Simulation summary

ferroelectric orthorhombic HfO2, N–Zr defect pair (N_O–Zr_Hf), charge +3, at a 3-fold site of O, C1 symmetry, local vibrational mode: the highest of 2, mainly a stretch of O-N; r2SCAN meta-GGA (remark: its lab check passed, but had no case like this); isotopic shift in harmonic frequency on replacing the defect's ¹⁴N with ¹⁵N: -19.3 cm-1; harmonic isotopic shift on replacing ¹⁶O with ¹⁸O at a site 1.45 Å from the defect's N: -13.6 cm-1
zinc-blende GaAs (F-43m), B on Ga's site next to a vacancy of As, charge +1, Cs symmetry, local vibrational mode: the highest of 3; r2SCAN meta-GGA; Δω_harm (¹¹B→¹⁰B at defect B): 27.7 cm-1
wurtzite GaN (P6_3mc, No. 186), Mg–Mn defect pair (Mg_Ga–Mn_Ga), charge -1, Cs symmetry, local vibrational mode: the highest of 4, mainly a stretch of N-Mg, in a phonon gap; r2SCAN meta-GGA (remark: its lab check passed, but had no case like this); harmonic isotopic frequency shift on replacing ²⁴Mg with ²⁶Mg at the defect's Mg site: -2.2 cm-1
MgO (Fm-3m), N on O's site next to interstitial H, charge +1, Cs but nearly C3v symmetry, local vibrational mode: the 3rd highest of 3, a bend or wag of H across its bond to N; r2SCAN meta-GGA; H→D isotope shift of the defect's harmonic vibrational frequency: -253.6 cm-1; H/D wavenumber ratio in the harmonic approximation on deuteration of the defect: 1.350